First-principles data

ordered SnMgS0.5Se1.5 in P3m1 / GLLB-SC / CBM effective mass: 0.56 m0
Ti3GeO in Pm-3m / r2SCAN+rVV10 / net magnetic moment μ: 0.6 μB per atom
ZrHfSnS6 in P3m1, in the ZrHfSnSe6 lattice / HSE06 / calculated band-gap energy: 2.0 eV
HgO in R3m, in the CdO lattice / revTPSS / density of electronic states g(E) within roughly 0.2 eV on either side of the Fermi level: 0.098 states/eV per atom
TlInF6 in R-3 / r²SCAN / CBM effective mass: 0.53 m0
TaW2S6 in Cm, uniaxial strain ε = -1.6% along [010] / rev-vdW-DF2 / density of electronic states g(E) within roughly 0.2 eV on either side of the Fermi level: 0.335 states/eV per atom / E(ε) − E(0): 3.329 meV atom⁻¹ / uniaxial stress (tension positive): -3.570 GPa
AsCl3 in R-3, at 8 GPa / rev-vdW-DF2 (remark: without LO-TO splitting) / ω_max(Γ): 329 cm^-1
GeSi5 in C222, (001) plane strained biaxially by +3% / HSE06 / calculated band-gap energy: 0.6 eV
Y6AsS4 in Cmcm, in the Sc6AsS4 lattice / PBEsol / bulk elastic modulus: 188 GPa
RbTaBr3 in P6_3/mmc / r²SCAN / mean atomic volume: 30 Å3/atom
W2Mo2Se3Te5 in P3m1, -4.5% biaxial strain in the (0001) plane / rev-vdW-DF2 / average in-plane stress (tensile positive): -9.457 GPa
BaSrPt in P4/nmm / PBEsol / minimum optical phonon frequency ω_min at the Γ point (imaginary modes negative): 10.78 cm^-1